Computed values

- rock salt AlN with Zn on 8.33% of the cation sites and Ti on 8.33% of the cation sites, stress-free, one quasi-random Al40Zn4Ti4N48 cell: LDA (remark: the same calculation in r2SCAN+rVV10 missed its lab check) total energy relative to the wurtzite structure 171.0 meV per formula unit
- layered hexagonal (held flat) Al0.67Sc0.33N with Mg on 2.08% of the cation sites and Hf on 2.08% of the cation sites, stress-free, one quasi-random Al30Sc16HfMgN48 cell: r²SCAN (remark: not checked against measurements) total energy relative to the wurtzite structure 72.9 meV per formula unit
- layered hexagonal GaN doped with 16.7 cat% Lu, held flat, stress-free, one quasi-random Ga40Lu8N48 cell: r2SCAN+rVV10 (remark: not checked against measurements) total energy relative to the wurtzite structure 352.1 meV per formula unit
- Si-substituted Al0.67Sc0.33N in the zinc blende structure, 18.8% of cation sites, charge-balanced by empty cation sites (6.25% of cation sites), stress-free, one quasi-random Al20Sc16Si9N48 cell: HSE06 on r2SCAN+rVV10 geometries (remark: not checked against measurements) total energy relative to the wurtzite structure 95.1 meV per formula unit